We ran r2SCAN on an O atom (bonded to 2 Ga and 1 Zn at 1.86 to 1.90 Å) in amorphous In-Ga-Zn oxide (In:Ga:Zn = 3:2:1) (defect-free, quenched sample 8) (remark: such values missed their lab check; a learned potential made the glass) and found that its quadrupole coupling C_Q of ¹⁷O is 6.37 MHz and its field-gradient asymmetry η is 0.30. We ran r2SCAN on a Ga atom (neighbours O at 1.87, 1.88, 1.89 and 1.89 Å; nearest metal In at 2.90 Å; 2.15 Å from the defect) at an O vacancy (charge +2; the missing O was bonded to 1 In and 2 Ga; nearest metals Ga at 2.1 Å, Ga at 2.2 Å, In at 2.3 Å, Ga at 3.2 Å and In at 3.5 Å) in amorphous In-Ga oxide (In:Ga = 2:1) (remark: not checked against measurements; a learned potential made the glass; without the cell's charged background, about 0.2 eV higher per unit of positive charge; with the core hole its sign may differ) and found that its initial-state Ga 1s binding-energy shift (relative to its element's mean in the defect-free film) is 0.26 eV and its initial-state Ga 1s binding-energy shift (relative to the same atom without the defect) is 0.63 eV. We ran ωB97M-V/SMD//B3LYP-D4 on the aqueous TaO(OH)2-OTaO(OH)2 + HF reaction (Ta–O cleavage, Ta2O5 cluster model) (6 added explicit waters, c(etchant) = 1 mol/L, via initial addition of the new group to the metal) (remark: this method missed its lab check; includes the metal's uptake of water; the metal may hold too few waters; forms with a further bridge, which can be much lower, were left out) and found that its Gibbs energy of the reactant complex relative to the separated reactants (25 °C) is -109.5 kJ/mol, its Gibbs energy of the first transition state relative to the separated reactants (Ta-F forms and 2 H transfers, 25 °C) is -76.7 kJ/mol, its Gibbs energy of the first intermediate relative to the separated reactants (with the bond whole and a new group other than water on the metal, 25 °C) is -144.4 kJ/mol, its Gibbs energy of the second transition state relative to the separated reactants (H transfer, 25 °C) is -100.4 kJ/mol, its Gibbs energy of the second intermediate relative to the separated reactants (with the bond whole and a new group other than water on the metal, 25 °C) is -123.5 kJ/mol and its Gibbs energy of the third transition state relative to the separated reactants (Ta-O breaks, 25 °C) is -81.8 kJ/mol. We ran r2SCAN+rVV10 on the reaction Si-O + H2 → Si-H + H-O of one molecule with one Si-O bond in amorphous SiO2 (densified) (post-reaction structure for a 1.62 Å scissile bond chosen as representative, where the attacked silicon had 4 O ligands and the leaving oxygen bound 2 Si at 137° to the bond) (remark: the glass is a bond-switching model) and found that its Bader charge of the attacked Si is 3.13 e, its Bader charge of the leaving O is -1.45 e, its Bader charge of the molecule's attacking H is -0.65 e and its Bader charge of the transferred H is 0.64 e.